Calculated properties

Within r²SCAN+rVV10, Zn adatom on a free-standing 1T-PtS2 monolayer containing a single top-layer S vacancy (where it lands from below) (remark: this method missed its lab check) is found to have a z coordinate relative to the sheet's mid-plane of -2.05 angstrom.
Within r²SCAN+rVV10, lone vanadium adatom on suspended monolayer 1H-WSe2 with one oxygen dopant replacing an Se atom of the upper face (at the transition state for passing through) (remark: the path crosses beside the opening) is found to have a z coordinate relative to the sheet's mid-plane of 1.64 angstrom, a Bader charge of V of 0.94 e, a local magnetic moment on the V atom from Hirshfeld partitioning of 0.98 μB, a total spin moment M_tot of 1 μB, a shortest vanadium–tungsten distance of 2.25 angstrom and a shortest vanadium–selenium distance of 2.29 angstrom.
single Zr atom on freestanding h-BN monolayer with a 21.8° tilt grain boundary of pentagon-heptagon (5-7) pairs containing N-N bonds (at its deepest site) was studied in r²SCAN+rVV10, where its z coordinate relative to the sheet's mid-plane equals 1.43 angstrom, its Bader charge of Zr equals 1.99 e, its local magnetic moment on the Zr atom from Hirshfeld partitioning equals 0.00 μB, its total spin moment M_tot equals 0.0 μB, its shortest zirconium–nitrogen distance equals 1.98 angstrom and its shortest zirconium–boron distance equals 2.30 angstrom.
one Cl atom on free-standing monolayer h-BN, Stone–Wales defected (the relaxed defect's two sides differ, and one is called the upper, at the transition state for passing through) was studied in r²SCAN+rVV10 (remark: bonds of the sheet break open; new bonds form within the sheet; the guest pulls one of the sheet's atoms from its place; the atom heals the defect), where its signed height above the sheet's mid-plane equals 0.02 angstrom, its Bader charge on Cl equals -0.79 e, its magnetic moment on Cl within the projector augmented-wave sphere equals 0.00 μB, its distance from the guest Cl to the nearest B atom in the sheet equals 1.75 angstrom, its maximum atomic displacement Δr_max within the membrane equals 3.32 angstrom and its ΔE_def of the membrane equals 4.85 eV.
Within r²SCAN+rVV10, 1H-MoTe2 monolayer, free-standing, with one top-side Te point vacancy and one Ti atom (where it lands from below) (remark: this method missed its lab check) is found to have a z coordinate relative to the sheet's mid-plane of -3.39 angstrom.
one B atom on free-standing monolayer h-BN with a 21.8° tilt boundary of pentagons and heptagons, with B-B bonds (the relaxed defect's two sides differ, and one is called the upper, at the transition state for passing through) was studied in r²SCAN+rVV10 (remark: bonds of the sheet break open; the top is no saddle, but the path's highest minimum; changing places with one of the sheet's atoms may be far easier), where its signed height above the sheet's mid-plane equals -0.90 angstrom, its Bader charge on B equals 0.59 e, its magnetic moment on B within the projector augmented-wave sphere equals 0.34 μB, its distance from the guest B to the nearest N atom in the sheet equals 1.40 angstrom, its shortest distance from the guest B to the sheet's B equals 1.61 Å and its maximum atomic displacement Δr_max within the membrane equals 0.82 angstrom.
lone cadmium adatom on suspended monolayer 1H-WS2 with one oxygen dopant replacing an S atom of the upper face (at the transition state for passing through) was studied in r²SCAN+rVV10, where its z coordinate relative to the sheet's mid-plane equals -0.05 angstrom, its Bader charge of Cd equals 0.53 e, its local magnetic moment on the Cd atom from Hirshfeld partitioning equals 0.00 μB, its total spin moment M_tot equals 0.0 μB, its shortest cadmium–oxygen distance equals 2.10 angstrom and its shortest cadmium–sulfur distance equals 2.44 angstrom.
1H-NbS2 monolayer, free-standing, with one top-side S point vacancy and one Re atom (at the transition state for passing through) was studied in rev-vdW-DF2, where its z coordinate relative to the sheet's mid-plane equals -0.77 angstrom, its Bader charge of Re equals 0.54 e, its local magnetic moment on the Re atom from Hirshfeld partitioning equals 0.45 μB, its total spin moment M_tot equals 0.74 μB, its shortest rhenium–sulfur distance equals 2.33 angstrom and its shortest rhenium–niobium distance equals 2.68 angstrom.
lone zirconium atom on a free-standing one-layer InSe membrane with one missing Se atom in the top face (where it lands from above) was studied in r²SCAN+rVV10 (remark: this method missed its lab check), where its z coordinate relative to the sheet's mid-plane equals 3.21 angstrom.